DFT results

crystal; space group; system; method; remark; result
LiHg3; P63/mmc; r2SCAN structure; r2SCAN with spin–orbit coupling + Boltzmann transport with a constant mean free path; the same calculation in r2SCAN missed its lab check; "ordinary low-field Hall coefficient RH for B ∥ a at 295 K (negative for electrons) -1.15 ×10⁻¹⁰ m³/C; ordinary weak-field Hall coefficient at 295 K with the field along the c axis (negative for electron-like carriers) -0.411 ×10⁻¹⁰ m³/C; low-field ordinary Hall constant at 295 K, averaged over field directions (positive if hole-like) -0.901 ×10⁻¹⁰ m³/C"
Pd5InP; #123; r2SCAN lattice parameters and atomic positions; LAK + Boltzmann transport with a constant relaxation time; "the same calculation in r2SCAN missed its lab check on Hall coefficients for a constant mean free path; a component's sign depends on the scattering that is assumed"; "ordinary low-field Hall coefficient RH for B ∥ a at 295 K (negative for electrons) 2.11 ×10⁻¹⁰ m³/C; ordinary weak-field Hall coefficient at 295 K with the field along the c axis (negative for electron-like carriers) 3.82 ×10⁻¹⁰ m³/C; low-field ordinary Hall constant at 295 K, averaged over field directions (positive if hole-like) 2.68 ×10⁻¹⁰ m³/C"
Mo2As3; C2/m; r2SCAN structure, axes b < c < a; r2SCAN + Boltzmann transport with a constant relaxation time; "this method missed its lab check on Hall coefficients for a constant mean free path; a component's sign depends on the scattering that is assumed; so anisotropic that a polycrystal's value can lie far from the mean"; low-field ordinary Hall constant at 295 K, averaged over field directions (positive if hole-like) 6.07 ×10⁻¹⁰ m³/C
LaRh; #63; structure optimized with r2SCAN, axes chosen so that b > c > a; r2SCAN + Boltzmann transport with a constant mean free path; "this method missed its lab check; the bands' parts of the mean Hall coefficient nearly cancel, so unequal scattering could change even its sign"; "ordinary low-field Hall coefficient RH for B ∥ a at 295 K (negative for electrons) -6.42 ×10⁻¹⁰ m³/C; weak-field ordinary Hall coefficient at 295 K with the magnetic field along the b axis 15.1 ×10⁻¹⁰ m³/C; ordinary weak-field Hall coefficient at 295 K with the field along the c axis (negative for electron-like carriers) -23.6 ×10⁻¹⁰ m³/C; low-field ordinary Hall constant at 295 K, averaged over field directions (positive if hole-like) -4.98 ×10⁻¹⁰ m³/C"
Hf3P2; #62; relaxed using the r2SCAN functional, b the shortest axis and a the longest; r2SCAN + Boltzmann transport with a constant mean free path; this method missed its lab check; "ordinary low-field Hall coefficient RH for B ∥ a at 295 K (negative for electrons) -6.87 ×10⁻¹⁰ m³/C; weak-field ordinary Hall coefficient at 295 K with the magnetic field along the b axis -21.9 ×10⁻¹⁰ m³/C; ordinary weak-field Hall coefficient at 295 K with the field along the c axis (negative for electron-like carriers) -3.61 ×10⁻¹⁰ m³/C; low-field ordinary Hall constant at 295 K, averaged over field directions (positive if hole-like) -10.8 ×10⁻¹⁰ m³/C"
Ti2Rh; #139; r2SCAN lattice parameters and atomic positions; r2SCAN + Boltzmann transport with a constant mean free path; this method missed its lab check; "ordinary low-field Hall coefficient RH for B ∥ a at 295 K (negative for electrons) -0.854 ×10⁻¹⁰ m³/C; ordinary weak-field Hall coefficient at 295 K with the field along the c axis (negative for electron-like carriers) 4.04 ×10⁻¹⁰ m³/C; low-field ordinary Hall constant at 295 K, averaged over field directions (positive if hole-like) 0.777 ×10⁻¹⁰ m³/C"
MgHg2; #139; r2SCAN lattice parameters and atomic positions; r2SCAN + Boltzmann transport with a constant relaxation time; "this method missed its lab check on Hall coefficients for a constant mean free path; a component's sign depends on the scattering that is assumed"; "ordinary low-field Hall coefficient RH for B ∥ a at 295 K (negative for electrons) -1.23 ×10⁻¹⁰ m³/C; ordinary weak-field Hall coefficient at 295 K with the field along the c axis (negative for electron-like carriers) -2.58 ×10⁻¹⁰ m³/C; low-field ordinary Hall constant at 295 K, averaged over field directions (positive if hole-like) -1.68 ×10⁻¹⁰ m³/C"
NaSn5; #113; r2SCAN lattice parameters and atomic positions; HSE06 + Boltzmann transport with a constant mean free path; "the same calculation in r2SCAN missed its lab check; so anisotropic that a polycrystal's value can lie far from the mean"; "ordinary low-field Hall coefficient RH for B ∥ a at 295 K (negative for electrons) -32.9 ×10⁻¹⁰ m³/C; ordinary weak-field Hall coefficient at 295 K with the field along the c axis (negative for electron-like carriers) -0.903 ×10⁻¹⁰ m³/C; low-field ordinary Hall constant at 295 K, averaged over field directions (positive if hole-like) -22.2 ×10⁻¹⁰ m³/C"
SrPdGa3; #63; structure optimized with r2SCAN, axes chosen so that b > a > c; r2SCAN with spin–orbit coupling + Boltzmann transport with a constant mean free path; "the same calculation in r2SCAN missed its lab check; a component's sign depends on the scattering that is assumed"; "ordinary low-field Hall coefficient RH for B ∥ a at 295 K (negative for electrons) -0.217 ×10⁻¹⁰ m³/C; weak-field ordinary Hall coefficient at 295 K with the magnetic field along the b axis 0.478 ×10⁻¹⁰ m³/C; ordinary weak-field Hall coefficient at 295 K with the field along the c axis (negative for electron-like carriers) -5.42 ×10⁻¹⁰ m³/C; low-field ordinary Hall constant at 295 K, averaged over field directions (positive if hole-like) -1.72 ×10⁻¹⁰ m³/C"
La2PI2; #164; r2SCAN lattice parameters and atomic positions; r2SCAN with spin–orbit coupling + Boltzmann transport with a constant relaxation time; "the same calculation in r2SCAN missed its lab check on Hall coefficients for a constant mean free path; without dispersion, so weakly bound layers or chains may lie too far apart; so anisotropic that a polycrystal's value can lie far from the mean; numerically unsure, as it hardly conducts in one direction"; "ordinary low-field Hall coefficient RH for B ∥ a at 295 K (negative for electrons) -4.03 ×10⁻¹⁰ m³/C; ordinary weak-field Hall coefficient at 295 K with the field along the c axis (negative for electron-like carriers) -8.57 ×10⁻¹⁰ m³/C; low-field ordinary Hall constant at 295 K, averaged over field directions (positive if hole-like) -5.54 ×10⁻¹⁰ m³/C"
Nb3B3C; Cmcm; r2SCAN structure, axes c < a < b; LAK + Boltzmann transport with a constant relaxation time; "the same calculation in r2SCAN missed its lab check on Hall coefficients for a constant mean free path; so anisotropic that a polycrystal's value can lie far from the mean"; "ordinary low-field Hall coefficient RH for B ∥ a at 295 K (negative for electrons) -7.65 ×10⁻¹⁰ m³/C; weak-field ordinary Hall coefficient at 295 K with the magnetic field along the b axis -2.64 ×10⁻¹⁰ m³/C; ordinary weak-field Hall coefficient at 295 K with the field along the c axis (negative for electron-like carriers) -5.54 ×10⁻¹⁰ m³/C; low-field ordinary Hall constant at 295 K, averaged over field directions (positive if hole-like) -5.28 ×10⁻¹⁰ m³/C"
SrPt3Al2; #191; r2SCAN lattice parameters and atomic positions; PBEsol + Boltzmann transport with a constant mean free path; "the same calculation in r2SCAN missed its lab check; so anisotropic that a polycrystal's value can lie far from the mean"; "ordinary low-field Hall coefficient RH for B ∥ a at 295 K (negative for electrons) 2.84 ×10⁻¹⁰ m³/C; ordinary weak-field Hall coefficient at 295 K with the field along the c axis (negative for electron-like carriers) -7.92 ×10⁻¹⁰ m³/C; low-field ordinary Hall constant at 295 K, averaged over field directions (positive if hole-like) -0.748 ×10⁻¹⁰ m³/C"
δ-AuSn; #194; r2SCAN lattice parameters and atomic positions; LAK + Boltzmann transport with a constant relaxation time; the same calculation in r2SCAN missed its lab check on Hall coefficients for a constant mean free path; "ordinary low-field Hall coefficient RH for B ∥ a at 295 K (negative for electrons) -1.29 ×10⁻¹⁰ m³/C; ordinary weak-field Hall coefficient at 295 K with the field along the c axis (negative for electron-like carriers) -1.94 ×10⁻¹⁰ m³/C; low-field ordinary Hall constant at 295 K, averaged over field directions (positive if hole-like) -1.51 ×10⁻¹⁰ m³/C"
Nb2B3; #63; structure optimized with r2SCAN, axes chosen so that b > a > c; r2SCAN + Boltzmann transport with a constant relaxation time; this method missed its lab check on Hall coefficients for a constant mean free path; "ordinary low-field Hall coefficient RH for B ∥ a at 295 K (negative for electrons) -0.941 ×10⁻¹⁰ m³/C; weak-field ordinary Hall coefficient at 295 K with the magnetic field along the b axis -0.692 ×10⁻¹⁰ m³/C; ordinary weak-field Hall coefficient at 295 K with the field along the c axis (negative for electron-like carriers) -2.34 ×10⁻¹⁰ m³/C; low-field ordinary Hall constant at 295 K, averaged over field directions (positive if hole-like) -1.32 ×10⁻¹⁰ m³/C"
hexagonal close-packed zinc; -; -; r2SCAN + Boltzmann transport with electron-phonon scattering; this method missed its lab check on Hall coefficients for a constant mean free path; "ordinary low-field Hall coefficient RH for B ∥ a at 295 K (negative for electrons) 0.063 ×10⁻¹⁰ m³/C; ordinary weak-field Hall coefficient at 295 K with the field along the c axis (negative for electron-like carriers) 2.90 ×10⁻¹⁰ m³/C; low-field ordinary Hall constant at 295 K, averaged over field directions (positive if hole-like) 1.01 ×10⁻¹⁰ m³/C; phonon-limited μH at 295 K (from directional averages) 14 cm² V⁻¹ s⁻¹"
Lu2Cu2In; P4/mbm; r2SCAN structure; PBEsol + Boltzmann transport with a constant mean free path; "the same calculation in r2SCAN missed its lab check; so anisotropic that a polycrystal's value can lie far from the mean"; "ordinary low-field Hall coefficient RH for B ∥ a at 295 K (negative for electrons) 1.24 ×10⁻¹⁰ m³/C; ordinary weak-field Hall coefficient at 295 K with the field along the c axis (negative for electron-like carriers) 1.13 ×10⁻¹⁰ m³/C; low-field ordinary Hall constant at 295 K, averaged over field directions (positive if hole-like) 1.20 ×10⁻¹⁰ m³/C"
niobium tin carbide MAX phase; #194; r2SCAN lattice parameters and atomic positions; r2SCAN with spin–orbit coupling + Boltzmann transport with a constant mean free path; "the same calculation in r2SCAN missed its lab check; a component's sign depends on the scattering that is assumed"; "ordinary low-field Hall coefficient RH for B ∥ a at 295 K (negative for electrons) -3.56 ×10⁻¹⁰ m³/C; ordinary weak-field Hall coefficient at 295 K with the field along the c axis (negative for electron-like carriers) 0.788 ×10⁻¹⁰ m³/C; low-field ordinary Hall constant at 295 K, averaged over field directions (positive if hole-like) -2.11 ×10⁻¹⁰ m³/C"
BaAg2Ge2; #139; r2SCAN lattice parameters and atomic positions; HSE06 + Boltzmann transport with a constant mean free path; the same calculation in r2SCAN missed its lab check; "ordinary low-field Hall coefficient RH for B ∥ a at 295 K (negative for electrons) 0.493 ×10⁻¹⁰ m³/C; ordinary weak-field Hall coefficient at 295 K with the field along the c axis (negative for electron-like carriers) -0.015 ×10⁻¹⁰ m³/C; low-field ordinary Hall constant at 295 K, averaged over field directions (positive if hole-like) 0.323 ×10⁻¹⁰ m³/C"
ZrNi2Si2; #139; r2SCAN lattice parameters and atomic positions; LAK + Boltzmann transport with a constant mean free path; the same calculation in r2SCAN missed its lab check; "ordinary low-field Hall coefficient RH for B ∥ a at 295 K (negative for electrons) 1.02 ×10⁻¹⁰ m³/C; ordinary weak-field Hall coefficient at 295 K with the field along the c axis (negative for electron-like carriers) 0.124 ×10⁻¹⁰ m³/C; low-field ordinary Hall constant at 295 K, averaged over field directions (positive if hole-like) 0.723 ×10⁻¹⁰ m³/C"
Ni2In-type Zr2Al; -; r2SCAN lattice parameters and atomic positions; r2SCAN with spin–orbit coupling + Boltzmann transport with a constant mean free path; "the same calculation in r2SCAN missed its lab check; a component's sign depends on the scattering that is assumed"; "ordinary low-field Hall coefficient RH for B ∥ a at 295 K (negative for electrons) -0.157 ×10⁻¹⁰ m³/C; ordinary weak-field Hall coefficient at 295 K with the field along the c axis (negative for electron-like carriers) 3.62 ×10⁻¹⁰ m³/C; low-field ordinary Hall constant at 295 K, averaged over field directions (positive if hole-like) 1.10 ×10⁻¹⁰ m³/C"
orthorhombic palladium monogermanide; -; r2SCAN-relaxed structure, b < a < c; HSE06 + Boltzmann transport with a constant relaxation time; "the same calculation in r2SCAN missed its lab check on Hall coefficients for a constant mean free path; a component's sign depends on the scattering that is assumed"; "ordinary low-field Hall coefficient RH for B ∥ a at 295 K (negative for electrons) -0.490 ×10⁻¹⁰ m³/C; weak-field ordinary Hall coefficient at 295 K with the magnetic field along the b axis -2.65 ×10⁻¹⁰ m³/C; ordinary weak-field Hall coefficient at 295 K with the field along the c axis (negative for electron-like carriers) 0.336 ×10⁻¹⁰ m³/C; low-field ordinary Hall constant at 295 K, averaged over field directions (positive if hole-like) -0.936 ×10⁻¹⁰ m³/C"
NbAu2; P6/mmm; r2SCAN structure; LAK + Boltzmann transport with a constant relaxation time; "the same calculation in r2SCAN missed its lab check on Hall coefficients for a constant mean free path; the lattice has imaginary phonons at 295 K in one or more functionals; a component's sign depends on the scattering that is assumed; so anisotropic that a polycrystal's value can lie far from the mean"; "ordinary low-field Hall coefficient RH for B ∥ a at 295 K (negative for electrons) 0.698 ×10⁻¹⁰ m³/C; ordinary weak-field Hall coefficient at 295 K with the field along the c axis (negative for electron-like carriers) 18.4 ×10⁻¹⁰ m³/C; low-field ordinary Hall constant at 295 K, averaged over field directions (positive if hole-like) 6.60 ×10⁻¹⁰ m³/C"
SrIr2B2; #70; r2SCAN-optimized geometry with lattice parameters a < b < c; HSE06 + Boltzmann transport with a constant relaxation time; "the same calculation in r2SCAN missed its lab check on Hall coefficients for a constant mean free path; the mean Hall coefficient's sign depends on the scattering that is assumed; so anisotropic that a polycrystal's value can lie far from the mean"; "ordinary low-field Hall coefficient RH for B ∥ a at 295 K (negative for electrons) 16.5 ×10⁻¹⁰ m³/C; weak-field ordinary Hall coefficient at 295 K with the magnetic field along the b axis 1.89 ×10⁻¹⁰ m³/C; ordinary weak-field Hall coefficient at 295 K with the field along the c axis (negative for electron-like carriers) -19.6 ×10⁻¹⁰ m³/C; low-field ordinary Hall constant at 295 K, averaged over field directions (positive if hole-like) -0.417 ×10⁻¹⁰ m³/C"
TlCu2Te2; #139; r2SCAN lattice parameters and atomic positions; HSE06 + Boltzmann transport with a constant relaxation time; "the same calculation in r2SCAN missed its lab check on Hall coefficients for a constant mean free path; the mean Hall coefficient's sign depends on the scattering that is assumed; so anisotropic that a polycrystal's value can lie far from the mean"; "ordinary low-field Hall coefficient RH for B ∥ a at 295 K (negative for electrons) -2.44 ×10⁻¹⁰ m³/C; ordinary weak-field Hall coefficient at 295 K with the field along the c axis (negative for electron-like carriers) 2.21 ×10⁻¹⁰ m³/C; low-field ordinary Hall constant at 295 K, averaged over field directions (positive if hole-like) -0.887 ×10⁻¹⁰ m³/C"